Computed values

B diffusion along the Σ13 (510)[001] symmetric tilt grain boundary in bcc W by RPBE (remark: the same calculation in r2SCAN missed its lab check) → segregation energy relative to the most stable site in bulk W (negative = favourable) -4.37 eV